{"formula": "orthorhombic BaSiH2", "sg": "Pnma, No. 62", "xc": "r2SCAN+rVV10", "volume [Å³ per atom]": 17.9}